DFT results

| crystal | space group | system | functional | remark | top optical phonon [cm-1] |
|---|---|---|---|---|---|
| tetragonal Zr5Co | P4/mmm, no. 123 | applied [100]–[001] shear of +4.5% | r²SCAN | without LO-TO splitting | 206 |